Relaxed structures from a DFT study of these cases:
- bis(tert-butylimido)bis(dimethylamido)molybdenum adsorbed on a full inhibitor layer of acetic acid (bound by AcOH + OH* → C2H3O2* + H2O; 5.4 per nm²) on amorphous Al2O3 with 7.2 OH per nm²
- the reaction [C2H3O2]* + Mo(NtBu)2(NMe2)2 → NMe2* + [C2H3O2]Mo(NtBu)2(NMe2)* (Mo(NtBu)2(NMe2)2 = bis(tert-butylimido)bis(dimethylamido)molybdenum) at a full inhibitor layer of acetic acid (bound by AcOH + OH* → C2H3O2* + H2O; 5.4 per nm²) on amorphous Al2O3 with 7.2 OH per nm²
- the reaction O-H* + Mo(NtBu)2(NMe2)2 → O-Mo(NtBu)2(NMe2)* + HNMe2 (Mo(NtBu)2(NMe2)2 = bis(tert-butylimido)bis(dimethylamido)molybdenum) at a full inhibitor layer of acetic acid (bound by AcOH + OH* → C2H3O2* + H2O; 5.4 per nm²) on amorphous Al2O3 with 7.2 OH per nm²
- bis(tert-butylimido)bis(dimethylamido)molybdenum adsorbed on a full inhibitor layer of acetic acid (bound by AcOH + OH* → C2H3O2* + H2O; 5.4 per nm²), less one molecule per cell, on amorphous Al2O3 with 7.2 OH per nm²
- the reaction [C2H3O2]* + Mo(NtBu)2(NMe2)2 → NMe2* + [C2H3O2]Mo(NtBu)2(NMe2)* (Mo(NtBu)2(NMe2)2 = bis(tert-butylimido)bis(dimethylamido)molybdenum) at a full inhibitor layer of acetic acid (bound by AcOH + OH* → C2H3O2* + H2O; 5.4 per nm²), less one molecule per cell, on amorphous Al2O3 with 7.2 OH per nm²
- the reaction O-H* + Mo(NtBu)2(NMe2)2 → O-Mo(NtBu)2(NMe2)* + HNMe2 (Mo(NtBu)2(NMe2)2 = bis(tert-butylimido)bis(dimethylamido)molybdenum) at a full inhibitor layer of acetic acid (bound by AcOH + OH* → C2H3O2* + H2O; 5.4 per nm²), less one molecule per cell, on amorphous Al2O3 with 7.2 OH per nm²

They can include metastable forms and reference structures, such as a clean host or a free molecule. Learned potentials proposed many of the starting structures, and made any amorphous part.

A slab (Al36C22H49MoN3O67), relaxed in r2SCAN+rVV10 with the first 52 atoms held:
178
Lattice="10.3634 0 0 -0.0736 10.699 0 0 0 32.5" pbc="T T F"
H 0.559 4.656 6
H 9.607 0.713 6.199
H 5.632 10.403 6.731
O 0.467 5.129 6.829
O 9.748 10.666 6.761
H 9.216 6.821 7.071
O 5.081 10.394 7.52
H 5.85 3.325 7.611
H 1.074 0.032 7.696
O 8.667 6.339 7.703
O 9.895 2.857 7.856
O 7.309 9.059 7.923
O 7.394 1.112 8.008
O 5.21 2.731 8.013
O 2.407 3.369 8.13
Al 9.449 4.684 8.081
Al 1.776 5.05 8.104
O 2.843 6.349 8.106
Al 8.641 10.293 8.097
O 1.708 0.529 8.281
Al 1.059 2.227 8.485
Al 5.694 1.061 8.626
O 7.882 4.029 8.639
O 9.609 8.793 8.656
Al 8.473 2.212 8.85
Al 5.698 9.097 8.78
Al 8.071 7.672 8.858
O 3.776 9.044 9.201
Al 3.864 3.176 9.336
O 0.419 4.942 9.326
O 9.387 0.712 9.424
Al 3.141 7.388 9.432
O 4.031 1.361 9.509
O 6.329 7.542 9.528
Al 2.936 10.63 9.5
O 5.972 10.427 9.972
Al 6.879 4.149 10.114
O 0.801 2.328 10.245
O 5.134 4.168 10.174
Al 10.305 8.272 10.16
O 1.593 7.613 10.329
O 9.011 7.104 10.36
O 7.605 2.534 10.503
O 2.728 4.054 10.619
Al 0.226 0.58 10.739
O 4.096 6.629 10.674
Al 0.954 4.024 10.781
O 1.936 10.629 10.955
O 7.274 5.504 11.122
Al 5.875 6.843 11.183
O 9.971 9.604 11.252
Al 4.009 4.947 11.604
Al 5.906 10.151 11.636
Al 8.874 5.887 11.669
O 10.022 4.538 11.901
Al 8.105 1.928 12.086
Al 2.067 7.336 12.087
O 6.412 8.498 12.142
O 9.752 1.283 12.217
O 6.954 0.657 12.49
O 2.454 5.676 12.529
O 5.305 5.927 12.62
O 4.505 10.656 12.649
Al 2.601 10.489 12.677
O 0.434 7.598 12.81
O 4.419 3.648 12.908
O 2.977 8.612 12.943
Al 10.072 9.227 12.937
O 2.332 1.517 13.221
O 7.722 3.283 13.159
O 8.605 5.996 13.448
O 0.92 10.274 13.577
Al 0.433 1.297 13.709
Al 6.06 3.579 13.711
Al 5.784 0.542 13.904
Al 9.418 4.323 13.862
Al 6.943 8.603 13.893
O 8.752 8.582 13.952
Al 3.559 2.476 14.059
O 0.11 2.932 14.25
Al 2.181 5.316 14.245
Al 9.859 6.977 14.249
Al 5.157 6.142 14.337
O 5.354 2.094 14.48
O 0.476 5.503 14.504
O 5.499 7.847 14.624
Al 3.619 8.264 14.616
O 6.801 10.167 14.75
O 3.476 6.425 14.809
O 2.696 3.777 14.949
O 6.159 4.866 14.96
O 9.44 0.902 15.107
O 3.9 10.043 15.184
O 1.987 8.308 15.484
O 8.667 4.03 15.588
O 3.186 1.352 15.667
H 2.086 3.465 15.666
Al 9.688 2.563 15.887
O -0.013 7.551 15.923
Al 8.244 10.441 15.856
C 3.292 0.152 15.954
C 1.207 7.683 16.251
Al 7.192 4.539 16.42
O 7.956 8.726 16.66
O 0.871 2.823 16.794
H 1.482 10.289 17
O 6.3 3.147 17.099
O 7.383 0.607 17.161
C 2.555 10.366 17.194
O 4.518 4.477 17.296
O 9.602 9.97 17.281
H 2.754 6.845 17.442
O 8.836 2.248 17.514
C 5.074 3.405 17.489
C 1.697 7.102 17.528
C 8.902 8.935 17.492
H 2.942 9.412 17.525
H 4.814 1.322 17.833
O 7.311 5.588 17.783
H 1.137 6.208 17.794
C 7.92 1.482 17.907
H 2.755 0.414 17.97
H 3.361 2.337 18.139
C 1.066 3.107 18.075
C 4.438 2.265 18.22
H 4.859 8.624 18.183
H 1.579 7.841 18.324
O 1.495 4.184 18.435
H 9.225 7.043 18.376
H 6.332 9.503 18.549
H 0.47 1.083 18.656
C 9.111 8.083 18.678
C 5.347 9.249 18.934
C 0.796 2.023 19.094
H 4.775 10.171 19.063
C 7.559 1.539 19.347
H 4.722 2.344 19.27
H 8.206 8.119 19.289
H 9.962 8.433 19.257
H 6.58 1.112 19.536
H 3.864 5.335 19.46
Mo 6.817 5.687 19.631
H 1.702 1.876 19.688
H 7.628 2.564 19.704
H 0.028 2.396 19.774
H 8.304 0.941 19.884
N 6.065 7.226 19.989
H 3.442 7.643 20.098
H 3.488 3.846 20.293
C 4.103 4.752 20.345
C 5.437 8.487 20.257
N 5.521 4.412 20.395
H 0.295 6.598 20.389
H 0.497 4.859 20.534
N 8.234 5.376 20.628
C 4.025 8.236 20.805
H 7.252 9.48 20.921
H 3.513 9.187 20.975
C 0.23 5.761 21.084
H 3.808 5.305 21.247
C 6.239 9.296 21.281
H 5.194 2.595 21.407
C 5.774 3.525 21.513
H 5.759 10.262 21.462
H 6.827 3.27 21.584
C 9.185 5.657 21.679
H 4.073 7.691 21.749
H 8.841 7.796 21.717
H 0.964 5.92 21.879
H 9.352 3.544 22.153
H 6.305 8.758 22.228
C 8.819 6.951 22.407
H 5.462 3.986 22.463
C 9.146 4.484 22.669
H 7.813 6.88 22.823
H 8.169 4.415 23.148
H 9.525 7.147 23.218
H 9.903 4.625 23.444

A slab (Al36C12H26O67), relaxed in r2SCAN+rVV10 with the first 52 atoms held:
141
Lattice="10.3634 0 0 -0.0736 10.699 0 0 0 27.5" pbc="T T F"
H 0.559 4.656 6
H 9.607 0.713 6.199
H 5.632 10.403 6.731
O 0.467 5.129 6.829
O 9.748 10.666 6.761
H 9.216 6.821 7.071
O 5.081 10.394 7.52
H 5.85 3.325 7.611
H 1.074 0.032 7.696
O 8.667 6.339 7.703
O 9.895 2.857 7.856
O 7.309 9.059 7.923
O 7.394 1.112 8.008
O 5.21 2.731 8.013
O 2.407 3.369 8.13
Al 9.449 4.684 8.081
Al 1.776 5.05 8.104
O 2.843 6.349 8.106
Al 8.641 10.293 8.097
O 1.708 0.529 8.281
Al 1.059 2.227 8.485
Al 5.694 1.061 8.626
O 7.882 4.029 8.639
O 9.609 8.793 8.656
Al 8.473 2.212 8.85
Al 5.698 9.097 8.78
Al 8.071 7.672 8.858
O 3.776 9.044 9.201
Al 3.864 3.176 9.336
O 0.419 4.942 9.326
O 9.387 0.712 9.424
Al 3.141 7.388 9.432
O 4.031 1.361 9.509
O 6.329 7.542 9.528
Al 2.936 10.63 9.5
O 5.972 10.427 9.972
Al 6.879 4.149 10.114
O 0.801 2.328 10.245
O 5.134 4.168 10.174
Al 10.305 8.272 10.16
O 1.593 7.613 10.329
O 9.011 7.104 10.36
O 7.605 2.534 10.503
O 2.728 4.054 10.619
Al 0.226 0.58 10.739
O 4.096 6.629 10.674
Al 0.954 4.024 10.781
O 1.936 10.629 10.955
O 7.274 5.504 11.122
Al 5.875 6.843 11.183
O 9.971 9.604 11.252
Al 4.009 4.947 11.604
Al 5.907 10.134 11.626
Al 8.888 5.911 11.673
O 10.036 4.531 11.904
Al 8.076 1.887 12.078
Al 2.002 7.325 12.111
O 6.419 8.489 12.133
O 9.744 1.287 12.235
O 6.92 0.626 12.53
O 2.43 5.666 12.545
O 5.275 5.945 12.635
O 4.469 10.613 12.568
Al 2.582 10.47 12.678
O 0.35 7.505 12.768
O 4.428 3.631 12.874
Al 10.083 9.148 12.929
O 2.9 8.611 13.018
O 7.71 3.248 13.132
O 2.361 1.479 13.311
O 8.588 5.935 13.416
O 0.894 10.258 13.557
Al 0.459 1.285 13.712
Al 6.062 3.553 13.679
Al 9.481 4.313 13.765
Al 5.655 0.468 13.924
Al 6.958 8.591 13.878
O 8.732 8.597 13.93
Al 3.569 2.523 14.046
O 0.195 2.947 14.224
Al 2.113 5.387 14.265
Al 5.088 6.171 14.354
O 5.337 2.078 14.463
Al 9.665 6.968 14.46
O 0.419 5.534 14.609
O 5.474 7.887 14.583
Al 3.658 8.342 14.646
O 3.4 6.504 14.825
O 6.809 10.163 14.773
O 2.739 3.842 14.945
O 6.103 4.849 14.924
O 4.149 10.265 15.062
O 9.575 0.967 15.24
O 8.666 3.963 15.47
H 2.113 3.487 15.63
O 0.417 8.002 15.553
Al 8.214 0.028 15.787
O 8.326 6.712 15.803
O 3.308 1.413 15.892
Al 9.793 2.679 15.901
Al 7.521 5.138 15.973
O 2.482 8.641 16.001
C 3.8 0.303 16.083
C 1.339 8.215 16.362
H 8.357 7.183 16.675
O 0.933 3.161 16.798
O 7.197 1.104 16.872
O 8.628 9.524 16.958
O 5.339 6.535 17.129
H 2.899 5.139 17.492
H 4.302 9.474 17.496
C 3.994 10.515 17.47
O 8.903 2.334 17.58
O 6.912 5.034 17.64
C 7.734 1.909 17.711
C 1.008 4.161 17.672
H 4.877 0.445 17.849
C 1.124 8.032 17.83
O 0.059 4.833 18.018
C 5.942 5.857 17.957
H 0.413 7.229 18.023
C 8.408 8.972 18.113
H 3.117 10.68 18.095
H 3.011 3.51 18.153
C 2.413 4.421 18.162
O 8.177 7.775 18.228
H 0.717 8.967 18.226
H 2.075 7.839 18.323
H 5.969 2.732 18.516
C 6.909 2.321 18.886
H 9.118 0.066 19.154
H 2.378 4.861 19.157
C 8.486 9.848 19.335
C 5.639 5.918 19.425
H 6.673 1.443 19.489
H 7.43 3.068 19.475
H 4.806 6.59 19.62
H 7.468 10.105 19.633
H 5.412 4.921 19.805
H 6.536 6.269 19.939
H 8.929 9.283 20.153

A slab (Al36C24H56MoN4O67), relaxed in r2SCAN+rVV10 with the first 52 atoms held:
188
Lattice="10.3634 0 0 -0.0736 10.699 0 0 0 32.5" pbc="T T F"
H 0.559 4.656 6
H 9.607 0.713 6.199
H 5.632 10.403 6.731
O 0.467 5.129 6.829
O 9.748 10.666 6.761
H 9.216 6.821 7.071
O 5.081 10.394 7.52
H 5.85 3.325 7.611
H 1.074 0.032 7.696
O 8.667 6.339 7.703
O 9.895 2.857 7.856
O 7.309 9.059 7.923
O 7.394 1.112 8.008
O 5.21 2.731 8.013
O 2.407 3.369 8.13
Al 9.449 4.684 8.081
Al 1.776 5.05 8.104
O 2.843 6.349 8.106
Al 8.641 10.293 8.097
O 1.708 0.529 8.281
Al 1.059 2.227 8.485
Al 5.694 1.061 8.626
O 7.882 4.029 8.639
O 9.609 8.793 8.656
Al 8.473 2.212 8.85
Al 5.698 9.097 8.78
Al 8.071 7.672 8.858
O 3.776 9.044 9.201
Al 3.864 3.176 9.336
O 0.419 4.942 9.326
O 9.387 0.712 9.424
Al 3.141 7.388 9.432
O 4.031 1.361 9.509
O 6.329 7.542 9.528
Al 2.936 10.63 9.5
O 5.972 10.427 9.972
Al 6.879 4.149 10.114
O 0.801 2.328 10.245
O 5.134 4.168 10.174
Al 10.305 8.272 10.16
O 1.593 7.613 10.329
O 9.011 7.104 10.36
O 7.605 2.534 10.503
O 2.728 4.054 10.619
Al 0.226 0.58 10.739
O 4.096 6.629 10.674
Al 0.954 4.024 10.781
O 1.936 10.629 10.955
O 7.274 5.504 11.122
Al 5.875 6.843 11.183
O 9.971 9.604 11.252
Al 4.009 4.947 11.604
Al 5.876 10.143 11.618
Al 8.902 5.869 11.689
O 10.056 4.473 11.949
Al 8.077 1.866 12.081
Al 1.988 7.316 12.088
O 6.392 8.495 12.103
O 9.764 1.32 12.274
O 6.866 0.654 12.517
O 2.42 5.668 12.511
O 4.417 10.61 12.526
O 5.261 5.949 12.644
O 4.517 3.592 12.741
Al 2.535 10.449 12.691
O 0.335 7.473 12.769
Al 10.047 9.112 12.927
O 2.876 8.604 12.964
O 7.761 3.204 13.182
O 2.344 1.419 13.382
O 8.577 5.843 13.433
O 0.826 10.225 13.599
Al 6.085 3.485 13.66
Al 0.35 1.218 13.849
Al 3.561 2.576 13.835
Al 6.926 8.572 13.834
Al 5.552 0.438 13.909
Al 9.471 4.23 13.879
O 8.687 8.52 13.888
Al 2.109 5.397 14.228
O 5.23 2.06 14.431
Al 5.1 6.142 14.381
Al 9.617 6.92 14.446
O 0.335 2.897 14.53
O 5.471 7.857 14.546
O 0.406 5.495 14.604
Al 3.666 8.329 14.566
H 1.551 3.321 14.694
O 2.58 3.761 14.699
O 6.738 10.133 14.703
O 3.39 6.486 14.793
O 6.099 4.774 14.888
O 4.147 10.175 14.994
O 9.298 1.056 15.136
O 8.668 3.855 15.582
O 0.297 7.908 15.656
Al 8.044 0.081 15.753
O 8.274 6.635 15.788
O 2.368 8.65 15.789
Al 7.487 5.052 15.974
Al 9.819 2.585 16.275
C 1.363 8.057 16.285
C 4.137 10.641 16.273
O 3.805 1.05 16.514
H 8.476 7.088 16.655
O 6.919 1.095 16.767
O 5.207 6.463 16.823
O 0.726 1.242 16.872
H 10.24 5.568 16.948
H 5.719 9.396 16.932
O 8.493 9.545 16.869
H 2.005 4.384 16.966
H 4.153 8.782 17.349
C 4.732 9.701 17.277
H 2.256 10.023 17.55
O 6.653 4.95 17.58
H 1.756 6.464 17.554
C 7.221 1.846 17.746
C 5.57 5.67 17.691
C 1.513 7.523 17.67
H 2.164 2.859 17.813
N 0.182 3.653 17.808
C 1.642 3.815 17.833
O 8.388 2.305 17.88
C 9.992 5.007 17.851
C 0.813 0.743 18.03
H 8.913 4.979 17.99
C 8.308 8.911 17.983
O 8.604 7.723 18.099
H 0.583 7.591 18.227
H 2.338 7.998 18.189
H 5.186 2.122 18.268
H 4.783 10.18 18.25
C 1.905 10.587 18.397
H 2.785 0.554 18.708
C 6.164 2.15 18.749
H 1.952 4.358 18.731
H 0.007 5.553 18.719
H 6.765 10.076 18.839
C 4.761 5.482 18.941
H 3.872 6.106 18.903
O 10.348 0.929 18.954
H 4.462 4.436 19.029
C 7.729 9.666 19.132
H 6.369 3.109 19.211
H 1.634 9.943 19.229
H 8.381 10.501 19.399
H 6.201 1.384 19.529
H 5.354 5.732 19.819
H 7.414 6.369 19.893
Mo 9.63 2.753 19.977
H 7.597 8.999 19.978
N 8.976 4.303 20.487
H 8.856 7.007 20.641
N 1.048 2.969 20.784
H 1.097 5.064 20.823
C 7.931 6.467 20.846
H 1.38 0.907 20.935
H 2.843 1.908 21.023
H 6.297 4.249 20.97
H 2.68 4.275 20.963
N 8.919 1.616 21.119
C 1.784 1.842 21.312
C 1.621 4.211 21.25
H 9.287 9.702 21.266
H 6.754 10.556 21.331
C 8.239 5.096 21.444
H 7.321 7.058 21.537
C 6.945 4.376 21.836
C 7.076 0.444 22.215
C 8.571 0.791 22.247
H 6.469 1.35 22.21
H 7.172 3.389 22.231
C 9.34 10.2 22.231
H 1.58 4.283 22.349
H 1.749 1.826 22.414
H 0.021 10.435 22.437
H 9.995 5.872 22.465
H 6.404 4.949 22.592
C 9.106 5.286 22.699
H 8.987 9.51 23.002
H 9.418 4.324 23.103
H 6.737 10.556 23.098
H 9.918 1.886 23.545
H 8.533 5.823 23.46
C 8.883 1.54 23.552
H 8.232 2.403 23.685
H 8.745 0.872 24.406

A slab (Al36C24H56MoN4O67), relaxed in r2SCAN+rVV10 with the first 52 atoms held:
188
Lattice="10.3634 0 0 -0.0736 10.699 0 0 0 32.5" pbc="T T F"
H 0.559 4.656 6
H 9.607 0.713 6.199
H 5.632 10.403 6.731
O 0.467 5.129 6.829
O 9.748 10.666 6.761
H 9.216 6.821 7.071
O 5.081 10.394 7.52
H 5.85 3.325 7.611
H 1.074 0.032 7.696
O 8.667 6.339 7.703
O 9.895 2.857 7.856
O 7.309 9.059 7.923
O 7.394 1.112 8.008
O 5.21 2.731 8.013
O 2.407 3.369 8.13
Al 9.449 4.684 8.081
Al 1.776 5.05 8.104
O 2.843 6.349 8.106
Al 8.641 10.293 8.097
O 1.708 0.529 8.281
Al 1.059 2.227 8.485
Al 5.694 1.061 8.626
O 7.882 4.029 8.639
O 9.609 8.793 8.656
Al 8.473 2.212 8.85
Al 5.698 9.097 8.78
Al 8.071 7.672 8.858
O 3.776 9.044 9.201
Al 3.864 3.176 9.336
O 0.419 4.942 9.326
O 9.387 0.712 9.424
Al 3.141 7.388 9.432
O 4.031 1.361 9.509
O 6.329 7.542 9.528
Al 2.936 10.63 9.5
O 5.972 10.427 9.972
Al 6.879 4.149 10.114
O 0.801 2.328 10.245
O 5.134 4.168 10.174
Al 10.305 8.272 10.16
O 1.593 7.613 10.329
O 9.011 7.104 10.36
O 7.605 2.534 10.503
O 2.728 4.054 10.619
Al 0.226 0.58 10.739
O 4.096 6.629 10.674
Al 0.954 4.024 10.781
O 1.936 10.629 10.955
O 7.274 5.504 11.122
Al 5.875 6.843 11.183
O 9.971 9.604 11.252
Al 4.009 4.947 11.604
Al 5.874 10.154 11.625
Al 8.899 5.88 11.683
O 10.051 4.476 11.953
Al 8.075 1.87 12.086
Al 1.995 7.313 12.089
O 6.381 8.49 12.093
O 9.767 1.325 12.274
O 6.86 0.668 12.523
O 2.423 5.665 12.508
O 4.419 10.61 12.547
O 5.259 5.941 12.647
O 4.525 3.572 12.73
Al 2.541 10.451 12.692
O 0.331 7.467 12.753
Al 10.049 9.107 12.918
O 2.883 8.604 12.959
O 7.764 3.213 13.188
O 2.332 1.417 13.392
O 8.568 5.865 13.427
O 0.827 10.212 13.596
Al 6.078 3.474 13.662
Al 0.349 1.192 13.844
Al 9.467 4.264 13.848
Al 6.923 8.536 13.817
Al 5.554 0.433 13.938
Al 3.546 2.593 13.855
O 8.687 8.523 13.87
Al 2.125 5.377 14.231
Al 5.077 6.118 14.387
Al 9.631 6.934 14.427
O 5.223 2.059 14.455
O 0.34 2.886 14.538
O 0.412 5.501 14.59
O 5.481 7.825 14.557
Al 3.681 8.331 14.561
H 1.34 3.262 14.653
O 2.611 3.781 14.709
O 6.747 10.088 14.671
O 3.379 6.504 14.794
O 6.105 4.769 14.898
O 4.173 10.163 15.024
O 9.259 1.055 15.096
O 8.728 3.932 15.543
O 0.288 7.957 15.597
Al 8.056 0.009 15.733
O 2.357 8.685 15.749
O 8.291 6.685 15.779
Al 7.511 5.093 15.938
C 1.363 8.061 16.219
Al 9.71 2.568 16.296
C 4.082 10.613 16.309
O 3.688 0.998 16.547
H 8.455 7.131 16.649
O 6.841 0.936 16.707
O 0.655 1.259 16.832
H 1.912 4.248 16.838
O 5.144 6.47 16.9
O 8.527 9.553 16.936
H 5.662 9.4 17.035
H 10.035 5.489 17.072
C 4.653 9.679 17.334
H 1.751 6.387 17.377
H 4.09 8.748 17.374
C 7.113 1.901 17.492
O 8.246 2.423 17.531
H 2.092 10.025 17.541
O 6.816 5.16 17.586
C 1.519 7.438 17.559
H 5.194 2.728 17.732
H 2.173 2.849 17.84
C 1.657 3.81 17.808
C 5.816 5.97 17.8
C 0.641 0.75 17.99
N 0.194 3.639 17.959
C 9.939 4.968 18.027
H 0.592 7.489 18.123
H 2.353 7.872 18.101
C 8.306 8.958 18.072
O 8.515 7.751 18.206
H 8.885 4.875 18.286
H 4.651 10.157 18.311
C 6.015 2.389 18.369
C 1.612 10.472 18.395
H 2.062 4.454 18.597
H 0.043 5.578 18.799
O 10.151 1.064 18.861
H 2.428 0.331 18.972
H 5.625 1.557 18.958
H 6.376 3.188 19.003
H 1.173 9.729 19.057
H 6.709 9.925 19.063
C 5.553 6.269 19.245
C 7.778 9.772 19.219
H 8.333 0.048 19.271
H 4.742 6.986 19.35
H 6.47 6.653 19.695
H 5.298 5.346 19.77
H 1.935 6.529 19.852
Mo 0.023 2.879 20.093
H 7.916 9.225 20.149
H 9.808 6.711 20.572
N 8.809 2.601 20.82
N 0.666 4.344 20.806
H 3.049 5.573 20.832
H 6.19 3.572 20.942
C 2.186 6.239 20.869
H 10.342 0.024 21.025
N 1.293 1.66 21.033
H 6.632 1.123 21.125
H 2.884 3.01 21.242
H 2.464 7.136 21.429
H 1.591 10.316 21.397
C 0.874 0.369 21.538
H 3.303 1.31 21.513
H 7.4 4.743 21.487
C 1.003 5.532 21.543
C 10.149 6.468 21.58
C 2.525 2.074 21.666
C 6.887 3.814 21.743
C 7.901 2.682 21.943
C 7.166 1.339 22.052
H 9.323 5.995 22.114
H 0.044 7.397 22.095
H 7.879 0.533 22.232
H 0.666 0.415 22.62
H 6.309 3.97 22.658
H 2.412 2.201 22.755
H 6.445 1.363 22.873
H 2.342 4.583 22.968
C 1.42 5.163 22.975
C 8.686 2.939 23.232
H 9.127 3.934 23.204
H 9.488 2.209 23.343
H 0.65 4.577 23.473
H 1.592 6.076 23.549
H 8.025 2.878 24.1

A slab (Al36C22H54MoN4O66), relaxed in r2SCAN+rVV10 with the first 52 atoms held:
183
Lattice="10.3634 0 0 -0.0736 10.699 0 0 0 32.5" pbc="T T F"
H 0.559 4.656 6
H 9.607 0.713 6.199
H 5.632 10.403 6.731
O 0.467 5.129 6.829
O 9.748 10.666 6.761
H 9.216 6.821 7.071
O 5.081 10.394 7.52
H 5.85 3.325 7.611
H 1.074 0.032 7.696
O 8.667 6.339 7.703
O 9.895 2.857 7.856
O 7.309 9.059 7.923
O 7.394 1.112 8.008
O 5.21 2.731 8.013
O 2.407 3.369 8.13
Al 9.449 4.684 8.081
Al 1.776 5.05 8.104
O 2.843 6.349 8.106
Al 8.641 10.293 8.097
O 1.708 0.529 8.281
Al 1.059 2.227 8.485
Al 5.694 1.061 8.626
O 7.882 4.029 8.639
O 9.609 8.793 8.656
Al 8.473 2.212 8.85
Al 5.698 9.097 8.78
Al 8.071 7.672 8.858
O 3.776 9.044 9.201
Al 3.864 3.176 9.336
O 0.419 4.942 9.326
O 9.387 0.712 9.424
Al 3.141 7.388 9.432
O 4.031 1.361 9.509
O 6.329 7.542 9.528
Al 2.936 10.63 9.5
O 5.972 10.427 9.972
Al 6.879 4.149 10.114
O 0.801 2.328 10.245
O 5.134 4.168 10.174
Al 10.305 8.272 10.16
O 1.593 7.613 10.329
O 9.011 7.104 10.36
O 7.605 2.534 10.503
O 2.728 4.054 10.619
Al 0.226 0.58 10.739
O 4.096 6.629 10.674
Al 0.954 4.024 10.781
O 1.936 10.629 10.955
O 7.274 5.504 11.122
Al 5.875 6.843 11.183
O 9.971 9.604 11.252
Al 4.009 4.947 11.604
Al 5.887 10.172 11.639
Al 8.894 5.902 11.675
O 10.041 4.506 11.927
Al 8.063 1.855 12.103
Al 1.975 7.305 12.097
O 6.37 8.494 12.132
O 9.751 1.269 12.286
O 2.433 5.665 12.544
O 4.413 10.605 12.522
O 6.847 0.665 12.573
O 5.274 5.944 12.621
O 0.303 7.477 12.742
Al 2.564 10.407 12.672
O 4.531 3.625 12.793
Al 10.047 9.134 12.922
O 2.881 8.541 13.01
O 2.334 1.441 13.224
O 7.714 3.201 13.209
O 8.568 5.899 13.416
O 0.892 10.185 13.573
Al 0.463 1.182 13.838
Al 3.515 2.574 13.766
Al 6.063 3.457 13.77
Al 9.471 4.288 13.792
Al 6.905 8.563 13.859
O 8.684 8.582 13.916
Al 5.445 0.374 14.027
O 0.209 2.89 14.335
Al 2.105 5.407 14.265
Al 5.09 6.125 14.313
Al 9.639 6.956 14.427
O 5.119 2.036 14.511
H 1.523 3.332 14.638
O 0.404 5.525 14.595
O 5.479 7.806 14.639
O 2.508 3.725 14.686
Al 3.632 8.331 14.661
O 6.696 10.105 14.75
O 3.425 6.43 14.867
O 6.079 4.815 14.993
O 4.025 10.132 14.97
O 9.378 0.906 15.207
O 8.709 3.985 15.496
O 0.337 8.003 15.538
H 3.329 10.613 15.46
O 1.873 1.044 15.804
O 8.246 6.73 15.776
Al 8.015 10.596 15.8
Al 9.641 2.546 15.967
Al 7.534 5.117 16.032
O 2.429 8.511 16.031
H 8.238 7.443 16.441
C 1.27 8.129 16.367
C 1.812 1.862 16.748
O 7.105 0.946 16.919
O 8.24 9.212 16.944
O 0.779 2.58 16.991
H 3.833 1.455 17.367
H 4.074 7.262 17.368
H 5.783 7.683 17.549
C 2.992 2.088 17.645
O 8.623 2.436 17.556
H 3.282 3.139 17.564
O 6.91 4.942 17.69
C 7.597 1.762 17.775
C 1.028 7.872 17.817
H 3.469 9.707 17.908
H 0.242 7.131 17.952
H 5.214 9.984 17.971
C 4.884 7.372 18.102
C 8.644 9.551 18.164
H 1.949 7.562 18.311
H 0.716 8.816 18.274
O 8.928 5.521 18.438
O 9.32 10.547 18.359
H 5.072 6.398 18.545
C 4.344 9.677 18.57
H 2.704 1.908 18.681
C 7.761 5.232 18.657
H 5.932 2.428 18.887
H 2.146 5.03 19.009
C 6.872 1.901 19.07
H 8.567 7.637 19.095
N 4.547 8.349 19.121
H 7.095 8.594 19.282
C 8.188 8.647 19.265
H 4.197 10.405 19.368
H 6.626 0.911 19.455
H 7.469 2.455 19.787
H 4.118 3.772 19.999
H 1.085 4.044 20.021
C 1.667 4.969 19.988
C 7.181 5.254 20.042
H 1.055 10.362 19.966
H 6.281 4.652 20.129
H 0.978 5.808 20.086
H 8.553 9.019 20.219
H 6.906 6.288 20.276
H 2.252 0.783 20.754
H 7.936 4.946 20.764
C 1.404 0.116 20.918
C 3.642 3.781 20.981
N 3.526 6.18 20.977
Mo 4.048 7.855 20.96
H 3.073 2.856 21.102
C 2.714 4.995 21.106
H 0.323 8.247 21.234
H 0.554 0.71 21.264
N 2.855 9.039 21.468
H 4.421 3.812 21.747
H 5.638 10.071 21.88
C 1.707 9.748 21.954
N 5.618 7.988 22.156
C 0.538 8.781 22.162
H 7.2 9.368 22.33
C 2.026 4.984 22.474
C 6.115 9.304 22.494
H 10.004 9.321 22.476
H 1.439 4.07 22.597
H 1.359 5.842 22.563
H 5.849 5.975 22.67
H 7.325 6.95 22.82
H 0.788 8.048 22.932
C 6.233 6.952 22.955
H 2.977 0.42 23.132
H 2.766 5.035 23.274
C 2.077 10.423 23.282
H 5.922 9.552 23.549
H 1.297 0.277 23.683
H 6.039 7.105 24.027
H 2.385 9.674 24.013
